DFT results

According to HSE06 ΔSCF on r2SCAN+rVV10 geometries, a C atom (bonded to 3 H and N; one of 2 alike) of intact adsorbed HNMe2 on F-terminated amorphous HfO2 (6.7 F nm⁻²) (adsorption density 0.84 nm⁻²) (remark: not checked against measurements; one small patch, and a learned potential made the glass; the surface is metastable, as it has a lower form; a bond of the surface opens) has a C 1s core-level shift (CLS) vs. C bonded to 3 H and N in gas-phase HNMe2 of 0.15 eV.
According to r2SCAN ΔSCF on r2SCAN+rVV10 geometries, a C atom (in C12H34N4Zr; bonded to 3 H and N; one of 4 alike) of reacted Zr(NEtMe)4 (turned into C12H34N4Zr (with H2 from the slab, on O)) on SiO2 (amorphous, 4.1 surface OH per nm²) (adsorption density 0.69 nm⁻²) (remark: not checked against measurements; one small patch, and a learned potential made the glass; the surface is metastable, as it has a lower form; other products may be lower) has a C 1s core-level shift (CLS) vs. gas-phase Zr(NEtMe)4 C bonded to 3 H and N, mean of 4 alike atoms of 0.72 eV, an initial-state part of the C 1s shift (relative to C bonded to 3 H and N in gaseous Zr(NEtMe)4, a mean over 4 such atoms) of 1.33 eV and a final-state (screening) part of the C 1s shift (relative to C bonded to 3 H and N in gaseous Zr(NEtMe)4, a mean over 4 such atoms) of -0.61 eV.